{"formula": "Sn4O5", "sg": "I4/m", "xc": "GGA-PBEsol", "volume per atom [A^3/atom]": 15.9}
{"formula": "WTi5", "sg": "R32", "case": "in the WAl5 lattice", "xc": "GGA-PBEsol", "DOS within ~0.2 eV of EF [states/eV per atom]": 1.230}
{"formula": "AgIn5S4Se4", "sg": "P-42m", "xc": "PBEsol+D3", "computed bandgap energy [eV]": 0.26}
{"formula": "Co3GeAl2", "sg": "P4/mmm", "xc": "HSEsol", "computed bandgap energy [eV]": 0.00}
{"formula": "tetra-auricupride (AuCu)", "case": "+2% [100] uniaxial strain", "xc": "GGA-PBEsol", "DOS within ~0.2 eV of EF [states/eV per atom]": 0.284, "average Fermi velocity [10⁵ m/s]": 9.740, "uniaxial stress (tension positive) [GPa]": 0.603}
{"formula": "CuCdAlTe3", "sg": "Cm", "xc": "HSE", "computed bandgap energy [eV]": 1.46}
{"formula": "KNa2AuSe2", "sg": "Pnnm", "xc": "GGA-PBEsol", "computed Eg (direct) [eV]": 2.499}
{"formula": "NaCaAs", "sg": "F-43m", "xc": "AFQMC", "cohesive energy of the solid [eV/atom]": 2.939}
{"formula": "CoNi7", "sg": "Fm-3m", "xc": "PET-OMat-S (machine-learned potential)", "polycrystalline P-wave velocity [km/s]": 5.962, "polycrystalline transverse sound velocity [km/s]": 3.244, "Debye temperature from elastic constants [K]": 487.8}
{"formula": "SrRuZn", "sg": "P-6m2", "xc": "GGA-PBEsol", "remark": "without LO-TO splitting", "highest-frequency Γ mode without LO–TO splitting [cm⁻¹]": 234}
{"formula": "In2NAs", "sg": "P-4m2", "xc": "SCAN", "DOS within ~0.2 eV of EF [states/eV per atom]": 0.139}
{"formula": "Ir3Ge", "sg": "I4/mcm", "xc": "HISS", "DOS within ~0.4 eV of EF [states/eV per atom]": 0.368, "highest zone-center phonon frequency of the computed cell [cm⁻¹]": 300.6}
{"formula": "Pt3Se4TeS", "sg": "Cm", "xc": "optB88-vdW", "formation enthalpy [eV/atom]": -0.38}
{"formula": "MnAl2", "sg": "P6/mmm", "xc": "r²SCAN", "remark": "not the ground state", "lowest optical-branch frequency at the BZ center (negative for an imaginary mode) [cm⁻¹]": -108.2}
{"formula": "ScAg4Al", "sg": "F-43m", "xc": "HSE", "polycrystalline P-wave velocity [km/s]": 4.447, "polycrystalline transverse sound velocity [km/s]": 2.331, "Debye temperature from elastic constants [K]": 291.9}
{"formula": "BaCaSnSb2", "sg": "Cmc21", "case": "in the BaCaZnSb2 lattice", "xc": "GGA-PBEsol", "lowest optical-branch frequency at the BZ center (negative for an imaginary mode) [cm⁻¹]": 36.34}
{"formula": "Bi2S2Se", "sg": "R-3m", "xc": "TASK", "remark": "doubtful", "direction-averaged hole mass mh (harmonic mean) [mₑ]": 1.448}
{"formula": "RbKCu2Se2", "sg": "P-3m1", "xc": "r²SCAN", "lowest optical-branch frequency at the BZ center (negative for an imaginary mode) [cm⁻¹]": 54.72, "average lattice thermal conductivity at room temperature [W/m·K]": 2.412, "κph(300 K) perpendicular to the c axis [W/m·K]": 3.010, "κph ∥ c at room temperature [W/m·K]": 1.215, "average lattice thermal conductivity of the isotopically pure crystal at room temperature [W/m·K]": 2.438}
{"formula": "BiSbIn2O6", "sg": "Pmn21", "case": "+2% uniaxial strain along [001]", "xc": "r²SCAN", "volume per atom [A^3/atom]": 13.7}
{"formula": "SrCaW2O8", "sg": "I-4", "xc": "AM05", "one-third of the trace of the high-frequency dielectric tensor": 3.673, "isotropically averaged refractive index n(λ → ∞)": 1.917, "ne − no": 0.013}
{"formula": "YSi2TaSe8", "sg": "I-4m2", "xc": "DFT-LDA", "remark": "doubtful: it includes the strain energy of another functional's geometry", "formation enthalpy [eV/atom]": -0.62}
{"formula": "GaIn3N3As", "sg": "P3m1", "xc": "HSE", "elastic stiffness coefficient c44 [GPa]": 25.06, "ν_VRH": 0.343, "polycrystalline P-wave velocity [km/s]": 5.012, "polycrystalline transverse sound velocity [km/s]": 2.452, "Debye temperature from elastic constants [K]": 318.9}
{"formula": "LiMgGaO3", "sg": "Imm2", "xc": "GGA-PBEsol", "Hill-averaged shear modulus GH [GPa]": 105.8, "aggregate Young's modulus Y (VRH) [GPa]": 256.4, "ν_VRH": 0.212, "polycrystalline P-wave velocity [km/s]": 7.893, "polycrystalline transverse sound velocity [km/s]": 4.774}
{"formula": "Re3Al2Si4", "sg": "C2", "xc": "GGA-PBEsol", "remark": "without LO-TO splitting", "highest-frequency Γ mode without LO–TO splitting [cm⁻¹]": 448}